spinel Ti₂LiO₄ (space group Fd3̄m, No. 227); DFT-r2SCAN (remark: the magnetic order is undecided); magnetic moment per atom 0.09 μ_B/atom